Simulation summary

diamond cubic silicon, H interstitial defect next to a vacancy, charge 0, spin 1/2, about Cs symmetry, nucleus: Si with 4 Si at 2.36 Å, 5.9 Å from the atom with the most spin, mean of 2 alike by PBEsol on HSE06 geometries → local spin population from Voronoi analysis 0.017 electrons
β-silicon nitride [#176], H interstitial defect next to a H interstitial defect, charge -1, spin 1/2, about Cs symmetry, nucleus: Si with 4 N at 1.71 to 1.73 Å, 3.13 Å from the atom with the most spin, mean of 2 alike by PBEsol on HSE06 geometries (remark: this charge is never the stable one) → local spin population from Voronoi analysis 0.025 electrons
InGaZnO4 [P2/m], Hf on In's site next to a vacancy of Zn, Ga and Zn ordered in rows, charge 0, spin 1/2, on the In site with 6 O at a mean 2.19 Å, about C1 symmetry, nucleus: Hf with 7 O at 2.00 to 2.44 Å, part of the defect, 4.31 Å from the atom with the most spin by PBEsol on HSE06 geometries (remark: this charge is never the stable one) → local spin population from Voronoi analysis -0.001 electrons
m-hafnium oxide, H interstitial defect next to F at the O position, charge +1, spin 1/2, on the O site with 3 Hf at a mean 2.08 Å, about C1 symmetry, nucleus: Hf with 7 O at 2.05 to 2.27 Å, 5.66 Å from the atom with the most spin by hybrid DFT (HSE06) (remark: this charge is never the stable one) → local spin population from Voronoi analysis 0.009 electrons, d contribution to the site's PAW-sphere spin magnetisation 0.008 electrons
alpha-quartz silica, vanadium at the Si position, charge -1, spin 1, about C2 symmetry, nucleus: Si with 4 O at 1.61 to 1.62 Å, 4.39 Å from the atom with the most spin, mean of 2 alike by PBEsol on HSE06 geometries → local spin population from Voronoi analysis 0.000 electrons
zinc blende SiGe, silicon–germanium divacancy, an ordered alloy, charge -3, spin 1/2, about C1 symmetry, nucleus: Si with 3 Ge at 2.41 to 2.51 Å, 4.28 Å from the atom with the most spin by hybrid DFT (HSE06) (remark: sensitive to the k-mesh) → local spin population from Voronoi analysis 0.051 electrons, l = 0 projected spin population in the atom's PAW sphere 0.008 electrons, p-projected spin magnetization within the atom's PAW sphere 0.019 electrons, d contribution to the site's PAW-sphere spin magnetisation -0.001 electrons
zinc blende gallium phosphide [#216], P vacancy, charge 0, spin 1/2, about Cs symmetry, nucleus: Ga with 4 P at 2.36 to 2.37 Å, 3.92 Å from the atom with the most spin, mean of 2 alike by PBEsol on HSE06 geometries (remark: this charge is never the stable one) → local spin population from Voronoi analysis 0.014 electrons
wurtzite AlN [P63mc], O on N's site next to a vacancy of N, charge -1, spin 1/2, about Cs symmetry, nucleus: Al with 4 N at 1.86 to 1.90 Å, 5.2 Å from the atom with the most spin, mean of 2 alike by PBEsol on HSE06 geometries → local spin population from Voronoi analysis 0.010 electrons
Si2N2O [Cmc21], N on O's site next to a vacancy of O, charge 0, spin 1/2, about Cs symmetry, nucleus: Si with 3 N at 1.75 to 1.77 Å, 3.02 Å from the atom with the most spin, mean of 2 alike by hybrid DFT (HSE06) → local spin population from Voronoi analysis -0.002 electrons, p-projected spin magnetization within the atom's PAW sphere -0.001 electrons
HfSiO4 (hafnium silicate) [#141], Hf vacancy, charge +2, spin 1, about C2 symmetry, nucleus: Si with 4 O at 1.60 to 1.70 Å, 1.7 Å from the atom with the most spin, mean of 2 alike by PBEsol on HSE06 geometries (remark: the state is in doubt) → local spin population from Voronoi analysis -0.006 electrons
4H-silicon carbide, Co interstitial defect, 4H polytype, charge 0, spin 1/2, about Cs symmetry, nucleus: Si with 4 C at 1.87 to 1.99 Å and 1 Co at 2.22 Å, 2.22 Å from the atom with the most spin, mean of 2 alike by PBEsol on HSE06 geometries (remark: this charge is never the stable one) → local spin population from Voronoi analysis 0.018 electrons
cubic gallium arsenide, P at the Ga position, charge +1, spin 1/2, about C3v symmetry, nucleus: Ga with 4 As at 2.45 to 2.46 Å, 6.16 Å from the atom with the most spin, mean of 6 alike by hybrid DFT (HSE06) → local spin population from Voronoi analysis 0.007 electrons, l = 0 projected spin population in the atom's PAW sphere 0.003 electrons, p-projected spin magnetization within the atom's PAW sphere 0.003 electrons
wurtzite ZnO [P63mc], In on Zn's site next to a vacancy of Zn, charge +1, spin 1, about Cs symmetry, nucleus: In with 4 O at 1.99 to 2.14 Å, part of the defect, 4.57 Å from the atom with the most spin by DD-PBE0 on HSE06 geometries → local spin population from Voronoi analysis -0.001 electrons
cubic indium phosphide [#216], In vacancy, charge -1, spin 1, about C2v symmetry, nucleus: P with 3 In at 2.56 Å, with the most spin, mean of 2 alike by PBEsol on HSE06 geometries (remark: a lower, rearranged state exists; the ground state is unsure) → local spin population from Voronoi analysis 0.561 electrons
HfZrO4 (HZO) [#7], O vacancy next to Al at the Zr position, polar orthorhombic phase, Hf and Zr in alternate (001) planes, charge +2, spin 1/2, on the O site with 2 Hf and 2 Zr at a mean 2.19 Å, about C1 symmetry, nucleus: Hf with 6 O at 2.00 to 2.21 Å, 3.26 Å from the atom with the most spin by PBEsol on HSE06 geometries → local spin population from Voronoi analysis -0.004 electrons